Cd₃ZnCl₈ (C2/m) was studied in MACE-MPA-0+D3(BJ) (machine-learned potential) (remark: without LO-TO splitting), where its highest zone-center phonon frequency equals 241 cm-1.